DFT results

Calculations on a neutral Bi vacancy defect in BiSbTe₃ (#160) (35 atoms per supercell, pure elements as reference) with PBE+D3(BJ) (remark: doubtful) yield a ΔEf of 1.99 eV.